First-principles data

## MgZnO2 (Pmc21), Rh on Zn's site, an ordered alloy
r2SCAN results
remark: the spin is unsure
Rh local moment for q = 0 (PAW sphere): 2.26 Bohr magnetons

## lead zirconate titanate 50/50 (R3m, no. 160), point defect Rh_Zr
r2SCAN results
remark: the spin is unsure
Rh local moment for q = +1 (PAW sphere): 1.02 Bohr magnetons
Rh local moment for q = 0 (PAW sphere): 0.61 Bohr magnetons